According to r2SCAN meta-GGA, IrNbTa2 [P42/mmc] has a states at the Fermi level of 0.38 per eV per atom. According to r2SCAN meta-GGA, AgGaZn [C2/m] has a states at the Fermi level of 0.29 per eV per atom. According to r2SCAN meta-GGA, Ta3GeB [Cmcm] has a states at the Fermi level of 0.26 per eV per atom. At the r2SCAN meta-GGA level, Ru3Y4 [I-43m] shows a states at the Fermi level of 0.48 per eV per atom. According to r2SCAN+rVV10, Ca6PtBi2 [P-62m] has a states at the Fermi level of 0.45 per eV per atom. At the r2SCAN meta-GGA level, Zr6RhTe2 [P-62m] shows a states at the Fermi level of 0.60 per eV per atom. At the r2SCAN+rVV10 level, Br4KORe [C2/m] shows a states at the Fermi level of 0.070 per eV per atom. According to r2SCAN meta-GGA, Ge3Mg3Ni2 [Cmcm] has a states at the Fermi level of 0.34 per eV per atom.